## Br1 I2 (C2), uniaxially strained by -0.5% along [100]
DD-r²SCANH results
remark: doubtful: differences from other cells or methods may come from unequal k-meshes, smearings or other settings
theoretical band gap: 2.17 eV

## Hf2 Nb3 Te4 (Cm), sheared by +1.2% between the [001] and [010] axes
HISS results
theoretical band gap: 0.00 eV

## Pt2 S4 Ta1 Te2 (C2/m), biaxial ε∥ = +3%, (001) plane
BEEF-vdW results
theoretical band gap: 0.00 eV

## Ag3 Mo5 (C2/m)
DFT-LDA results
theoretical band gap: 0.00 eV

## Pd7Pb (Fm-3m), at 4 GPa
r²SCAN+SOC results
theoretical band gap: 0.00 eV

## Be4 Fe1 Ge1 (F-43m), using the Be4FeSi cell parameters
HSE06 hybrid DFT results
theoretical band gap: 0.25 eV

## Cd4STe3 (R3m)
HSEsol results
theoretical band gap: 0.96 eV

## Au1 Br6 Ta1 (R-3), at p = 8 GPa
GLLB-SC results
theoretical band gap: 1.45 eV

## Ga2 Mg1 S2 Se2 (P1)
evGW0@r²SCAN results
theoretical band gap: 3.94 eV

## Al2 B2 Ga1 Sb5 (R3m), R3m site ordering, fraction of unlike pairs = 20%
HSE06 hybrid DFT results
theoretical band gap: 0.17 eV

## B6 Sc1 V2 (P63/mmc)
HSEsol results
theoretical band gap: 0.00 eV

## β-NbPt3, at p = 5 GPa
DFT (PBEsol) results
theoretical band gap: 0.00 eV

## V3SnGe5 (C2)
HISS+SOC results
theoretical band gap: 0.00 eV

## ZrPd6Ga (Cmmm), P4/mmm order
r2SCAN meta-GGA results
theoretical band gap: 0.00 eV

## C5H4N2O3S2 (P-1)
N12-SX results
theoretical band gap: 3.11 eV

## Ti3AlC2 (P63/mmc), +4.5% shear strain between [1-100] and [0001]
HSE03 results
theoretical band gap: 0.00 eV
lab value: unstrained Ti3AlC2 (MAX phase, P63/mmc): band gap = 0 eV (a metal, no gap)

## Br2 I2 Li2 Zn1 (P1)
HSE06 hybrid DFT results
theoretical band gap: 4.55 eV

## orthorhombic CsPbBr3, uniaxially strained by -2.4% along [010]
r2SCAN meta-GGA results
theoretical band gap: 3.41 eV

## Al2 Ba1 O6 Zr1 (R32), using the BaAl2TiO6 cell parameters
r2SCAN meta-GGA results
theoretical band gap: 3.40 eV

## ordered Ge0.5Si2.5N4 (F-43m)
DFT (PBEsol) results
theoretical band gap: 3.41 eV

## Cl4 Xe1 (I4/m), at p = 4 GPa
rVV10 results
theoretical band gap: 0.56 eV

## Se (Pm-3m)
HISS results
theoretical band gap: 0.00 eV
lab value: Se (P3121): band gap = 1.79 eV

## Se1 Te1 (C2/m), biaxial ε∥ = -2%, (001) plane
optPBE-vdW results
theoretical band gap: 0.00 eV
lab value: unstrained Se0.5Te0.5 (alloy, P3121): optical gap = 0.75 eV (approximate, nominal composition, optical absorption)

## Li2SrGeSe4 (I-42m), at 1.5 GPa
DFT (PBEsol) results
theoretical band gap: 1.07 eV

## Co2 Ni1 Sn2 (Pmma)
DFT-LDA results
theoretical band gap: 0.00 eV

## ordered Ta0.25Nb0.75C (P21/m), at p = 3 GPa
DFT-LDA results
theoretical band gap: 0.00 eV

## Ag2 Ir1 Sc4 Zn1 (R-3m), at p = 4 GPa
HSE06 hybrid DFT results
theoretical band gap: 0.00 eV

## W2ZrS5Te (Cm)
Hartree-Fock results
theoretical band gap: 5.56 eV

## ordered Mg0.6Hg0.2Zn0.2S (R3m)
mBEEF results
theoretical band gap: 1.84 eV

## C26H16O2 (P21/c)
HSE06+D3 results
theoretical band gap: 2.64 eV

## L10 NiPt (P4/mmm), +2.4% biaxial strain in the (100) plane
HSE06 hybrid DFT results
theoretical band gap: 0.00 eV
lab value: unstrained Pt0.5Ni0.5 (alloy, disordered fcc, Fm-3m): band gap = 0 eV (a metal, no gap)

## Pb2ScBiO6 (R-3), +0.75% uniaxial strain along [0001]
HSE06 hybrid DFT results
theoretical band gap: 2.81 eV